WMnCo2P2 (Pmn21); DFT (PBE) (remark: doubtful: it includes the strain energy of another functional's geometry); energy of formation -0.5 eV/atom
Mo4S5SeTe2 (#8), two-dimensional (2D) nanosheet, 1 layer; r2SCAN+D3(BJ); energy of formation -0.7 eV/atom
Hg4TeSe3 (#215); PET-OMat-S+D3(BJ) (machine-learned potential); energy of formation -0.1 eV/atom
MgCu2O3 (#59); DFT (PBE); energy of formation -1.2 eV/atom
Ga4TeSeS2 (Pm); DFT-LDA (remark: doubtful: it relaxed to a cell whose proportions differ from the given one's by over 8%); energy of formation -0.5 eV/atom
HfTiGe2Te8 (#8); r2SCAN+rVV10 (remark: doubtful: it includes the strain energy of another functional's geometry); energy of formation -0.5 eV/atom
4Hb-TaSe2 (#194); PET-OMat-S (machine-learned potential) (remark: doubtful: it includes the strain energy of another functional's geometry); energy of formation -0.8 eV/atom
RbAlO2 (#33); DFT-LDA (remark: doubtful: it includes the strain energy of another functional's geometry); energy of formation -2.8 eV/atom
La2ScAlO6 (#148); DFT (PBEsol); energy of formation -3.5 eV/atom
Sn5Ge3Si2 (#160); DFT (PBEsol); energy of formation 0.1 eV/atom
WMo (Cmmm); DFT-LDA; energy of formation 0.0 eV/atom
YNbSe4 (P2/m); PBE+D3(BJ); energy of formation -1.1 eV/atom
Ag2LiCl2Br (#156); DFT (PBEsol); energy of formation -0.8 eV/atom
FePCl (Pmn21); DFT-LDA (remark: doubtful: it includes the strain energy of another functional's geometry); energy of formation -0.6 eV/atom
Li2Sb2Se3S (Pm); PET-OMat-S (machine-learned potential); energy of formation -0.6 eV/atom
HfZrNb2O8 (#6); r2SCAN meta-GGA (remark: doubtful: it includes the strain energy of another functional's geometry); energy of formation -3.1 eV/atom
spinel Fe2GaO4; DFT (PBEsol); energy of formation -1.5 eV/atom
BiSbTe3 (P21/m), sheet, 1 layer; PBE+D3(BJ); energy of formation -0.1 eV/atom
Sr2Ba2IrRhO8 (#38); DFT (PBEsol); energy of formation -2.0 eV/atom
Cd2MgZnS3Te (#6); DFT (PBE); energy of formation -0.8 eV/atom
TaNb3As4P4 (Cm); DFT (PBEsol); energy of formation -0.7 eV/atom
CdInGaSe4 (I-4); PET-OMAD-S+D3(BJ) (machine-learned potential); energy of formation -0.5 eV/atom
SrFe2As2 (I4/mmm); WC (remark: doubtful: it includes the strain energy of another functional's geometry); energy of formation -0.5 eV/atom
Be2BiI (P3m1); r2SCAN meta-GGA (remark: doubtful: it includes the strain energy of another functional's geometry); energy of formation 0.2 eV/atom